Calculated properties

compound; space group; theory; result
SnGaCa2N(0 0 1) surface; P21/m, no. 11; r²SCAN; surface energy 0.82 J/m²
InAu14Mg; Amm2, no. 38; r²SCAN; net magnetic moment μ 0.00 μ_B/atom